First-principles data

| Compound | Case | Method | Remark | Areal density of contacts between oxygen in the film and ruthenium in the electrode [per nm²] | Shortest distance from a film oxygen atom to an electrode ruthenium atom [Å] | Mean contact distance d(O_film–Ru_electrode) [Å] | Areal density of contacts between hafnium in the film and ruthenium in the electrode [per nm²] | Shortest distance from a film hafnium atom to an electrode ruthenium atom [Å] | Mean contact distance d(Hf_film–Ru_electrode) [Å] |
|---|---|---|---|---|---|---|---|---|---|
| orthorhombic (Pca2_1) Hf0.5Zr0.5O2(111) ferroelectric capacitor with Ru(0001) electrodes at zero bias | 6 cation planes thick, ordered alloy, hcp Ru strained to fit the film, abrupt single-domain model, polarization counted from cubic fluorite, with 1/4 O added for each outermost cation at its top interface, polarized away from the top interface, at the interface that the polarization points away from | r²SCAN+rVV10 | not checked against measurements | 15.5 | 1.97 | 2.11 | 15.5 | 3.13 | 3.51 |